DFT results

BiCuTe₂ (bismuth copper telluride) (#62) by r²SCAN+rVV10 => compression modulus 42 GPa
Co₂AsTe (#187) by r²SCAN => ε2^inter(3 eV) 8.2, ε2^inter(5 eV) 13
HoNi₂Ge₂ (holmium nickel germanide) (#139) by r²SCAN => electric field gradient Vzz at Ni 0.66 ×10²¹ V/m², nickel electric field gradient (EFG) asymmetry parameter 0.00, magnitude of e²qQ/h at the Ni site 2.60 MHz, highest zero-field quadrupole resonance frequency of the Ni nuclei 1.30 MHz, electric field gradient Vzz at Ge 7.41 ×10²¹ V/m², germanium electric field gradient (EFG) asymmetry parameter 0.00
intermetallic NpRh₃Zn₂ (#164) by r²SCAN => net magnetic moment μ 0.5 μB/atom
L12 Mn₃Sb by r²SCAN => net magnetic moment μ 0.8 μB/atom
La₂Rh₄GaSi₃ (lanthanum rhodium gallium silicide) (#115) by r²SCAN => magnitude of e²qQ/h at the Ga site 9.70 MHz, highest zero-field quadrupole resonance frequency of the Ga nuclei 4.85 MHz
SmPtSi (I41md) by r²SCAN => Sm 5d PDOS at EF (states/eV/Sm atom) 0.76, Pt 5d PDOS at EF (states/eV/Pt atom) 0.28, Si 3p PDOS at EF (states/eV/Si atom) 0.58
Ba5Sb2P (Pnma) by r²SCAN+rVV10 => electric field gradient Vzz at Sb 4.66 ×10²¹ V/m², antimony electric field gradient (EFG) asymmetry parameter 0.32, magnitude of e²qQ/h at the Sb site 61.2 MHz, highest zero-field quadrupole resonance frequency of the Sb nuclei 18.0 MHz, electric field gradient Vzz at P 1.79 ×10²¹ V/m², phosphorus electric field gradient (EFG) asymmetry parameter 0.01
FrOs₂O₆ (francium osmium oxide) (#227) by r²SCAN => avg. Bader charge (Fr) 0.94 e, avg. Bader charge (Os) 2.51 e, avg. Bader charge (O) -0.99 e
KGa₃Cl₈ (potassium gallium chloride) (#12) by r²SCAN+rVV10 => electron effective mass mn* (density of states) 2.3 m0, 300 K effective density of conduction-band states NC 9e+19 cm^-3, energy of the next conduction band above the lowest one 0.21 eV, hole mass 6.6 m0, valence band DOS mass 14 m0, effective valence band density of states (300 K) 1.3e+21 cm^-3
Sr6N3I2Cl (P-3m1) by r²SCAN+rVV10 => volume per atom 25 Å3/atom
KTlAgCl₃ (potassium thallium silver chloride) (#11) by r²SCAN+rVV10 => mean atoms-in-molecules (AIM) basin volume for K 20.8 Å3, mean atoms-in-molecules (AIM) basin volume for Tl 30.0 Å3, mean atoms-in-molecules (AIM) basin volume for Ag 20.2 Å3, mean atoms-in-molecules (AIM) basin volume for Cl 31.9 Å3
NaHoCdCl₆ (sodium holmium cadmium chloride) (#163) by r²SCAN+rVV10 shifted to the HSE06 gap (remark: 4f levels left out) => energy at which direct absorption first reaches 1 per micrometre 5.85 eV, calculated absorption onset relative to the band gap 0.08 eV, energy at which direct absorption first reaches 10 per micrometre 6.17 eV, direct absorption coefficient at 589 nm 0.00 per μm, photovoltaic efficiency limit of a 0.5 μm film from direct optical transitions 0.0 %
Cd₂ScPaO₆ (cadmium scandium protactinium oxide) (#146) by r²SCAN shifted to the HSE06 gap => long-wavelength index of refraction 2.07, electronic contribution to the dielectric constant 4.29, RI at 589 nm 2.12, birefringence Δn at long wavelengths 0.033, Δn at 589 nm 0.035, reciprocal dispersive power 30
C₆H₄CaN₂O₅ (#14) by r²SCAN+rVV10 => pressure derivative of the band gap -108 meV/GPa, calculated band-gap deformation potential dE_g/d ln V 2.65 eV, calculated derivative of the smallest direct gap with respect to ln V 2.65 eV, bulk modulus of elasticity 24.5 GPa
AgZnPO₄ (#82) by r²SCAN+SOC => valence-band spin-splitting energy 53 meV, spin splitting ΔCB 0.00 meV
TlMnSn₂Cl₈ (thallium manganese tin chloride) (#2) by r²SCAN+U+rVV10 => electric field gradient Vzz at Tl 8.19 ×10²¹ V/m², thallium electric field gradient (EFG) asymmetry parameter 0.09, electric field gradient Vzz at Mn -0.77 ×10²¹ V/m², manganese electric field gradient (EFG) asymmetry parameter 0.90, magnitude of e²qQ/h at the Mn site 6.18 MHz, highest zero-field quadrupole resonance frequency of the Mn nuclei 1.66 MHz
intermetallic LaRhAuSn₂ (#129) by r²SCAN => ε2^inter(3 eV) 8.8, ε2^inter(5 eV) 7.3
RaLa₂PtO₅ (radium lanthanum platinum oxide) (#127) by r²SCAN => effective mass of electrons 0.82 m0
intermetallic Hf₂Co₃Pt₃ (#47) by r²SCAN => Hf 5d PDOS per atom integrated over occupied states 3.1, Hf 5d-band center vs. EF (occupied states) -3.49 eV, Co 3d PDOS per atom integrated over occupied states 7.8, Co 3d-band center vs. EF (occupied states) -1.97 eV, Pt 5d PDOS per atom integrated over occupied states 8.9, Pt 5d-band center vs. EF (occupied states) -4.14 eV
K₃Na₃VBr₈ (potassium sodium vanadium bromide) (#166) by r²SCAN+U+rVV10 => V–Br nearest-neighbor distance 2.70 angstrom, Na–Br nearest-neighbor distance 2.95 angstrom, K–Br nearest-neighbor distance 3.20 angstrom
intermetallic La₃Au₄Zn₄ (#71) by r²SCAN => density of states at the Fermi level 0.55 per eV per atom
C7H6BrNO (P21/c) by r²SCAN+rVV10 => H–O nearest-neighbor distance 0.99 angstrom, C–H nearest-neighbor distance 1.08 angstrom, C–N nearest-neighbor distance 1.28 angstrom, NN C–C separation 1.38 angstrom, C–Br nearest-neighbor distance 1.91 angstrom
Sc8CoAu2 (C2/m) by r²SCAN => m(Co) 1.25 Bohr magnetons
NaAg₂AsO₄ (#121) by r²SCAN => effective mass of electrons 0.34 m0
CsRuP2O7 (C2) by HSE => calculated energy band gap 2.5 eV
C₅H₁₁Cl₂O₃V (#2) by r²SCAN+rVV10 => valence-band hole effective mass at an angle of 17° to the reciprocal axis a* 8.0 m0, effective mass of holes at 13° to the c-axis 26 m0, hole effective mass mh* at 13° from [010] 44 m0
Hf4FeCo3 (I4/mmm) by r²SCAN => mean atoms-in-molecules (AIM) basin volume for Hf 14.1 Å3, mean atoms-in-molecules (AIM) basin volume for Fe 17.6 Å3, mean atoms-in-molecules (AIM) basin volume for Co 17.6 Å3
Pb₅Bi₁₇O₂₃(PO₄)₅ (#8) by r²SCAN => E_form -1.6 eV atom⁻¹
Ru3Ir (Pmmn) by r²SCAN => NN Ru–Ru separation 2.65 angstrom, Ru–Ir nearest-neighbor distance 2.66 angstrom
intermetallic Cs₂MgCdBi₂ (#115) by r²SCAN+rVV10 => magnitude of e²qQ/h at the Mg site 0.316 MHz, highest zero-field quadrupole resonance frequency of the Mg nuclei 0.095 MHz, electric field gradient Vzz at Cd 0.94 ×10²¹ V/m², cadmium electric field gradient (EFG) asymmetry parameter 0.00, electric field gradient Vzz at Bi -21.0 ×10²¹ V/m², bismuth electric field gradient (EFG) asymmetry parameter 0.79
intermetallic Ta₂Pd₈Ga (#71) by r²SCAN => avg. Bader charge (Ta) 1.61 e, avg. Bader charge (Pd) -0.48 e, avg. Bader charge (Ga) 0.63 e